Simulation summary

We ran HSE06@PBE on the neutral point defect Arᵢ in strontium gallium selenide (SrGa₂Se₄) (space group #66) (28-atom cell) and found that its calculated widest gap in the density of states around E_F is 2.770 eV and its calculated E_gap (HOMO-LUMO) is 2.770 eV.

When the (110) surface plane of Fe₂PtNi intermetallic (space group #47) (8.5 Å film) is calculated with PET-OMat-S (machine-learned potential), the E_surf is 1.87 J m⁻².

We ran DFT-PBEsol on the (11-20) surface plane of Hf₂CoAuSn₂ intermetallic (space group #160) (8.8 Å film) and found that its calculated energy band gap is 0.00 eV.

When the neutral point defect Cuᵢ in Pb₄Se₃Te (space group #221) (32-atom cell) is calculated with DFT-PBEsol, the maximum host-atom displacement is 0.380 Å.

We ran DFT-PBE on the neutral point defect Al_{In} in indium aluminum oxide (InAlO₃) (space group #161) (40-atom cell) and found that its calculated widest gap in the density of states around E_F is 2.441 eV and its calculated E_gap (HOMO-LUMO) is 2.441 eV.

When the point defect Sb_{Si} (site 1 of 2) in C₃MoSi₂ (space group #156) (25% Sb) is calculated with DFT-PBE, the density of electronic states g(E) within roughly 0.4 eV on either side of the Fermi level is 0.429 states/eV per atom.

We ran PBE+D3(BJ) on a sheet of 6R-PbI2 (space group R-3m) (4 layers) and found that its average nearest-neighbor distance is 3.239 Å, its geometric thickness (center to center of the outermost atoms) is 24.96 Å and its average spacing between adjacent layers is 7.053 Å.

We ran r2SCAN+rVV10 on copper selenide (CuSe) (space group #129) and found that its calculated energy band gap is 0.00 eV.

We ran PET-OMAD-S (machine-learned potential) on aluminum gallium arsenide (Al₃GaAs₄) (space group #215) and found that its formation energy is -0.40 eV atom⁻¹.

We ran DFT (LDA) on the neutral point defect V_{N} in zirconium molybdenum nitride (ZrMoN₂) (space group #187) (36-atom cell) and found that its density of electronic states g(E) within roughly 0.4 eV on either side of the Fermi level is 0.319 states/eV per atom.

When a 2D form of Bi₂OS₂ (space group #129) (1 layer) is calculated with rev-vdW-DF2, the E_vac − E_CBM is 4.31 eV.

We ran DFT-PBEsol on BaFe2Se3 (space group Cmcm) and found that its density of electronic states g(E) within roughly 0.4 eV on either side of the Fermi level is 0.688 states/eV per atom.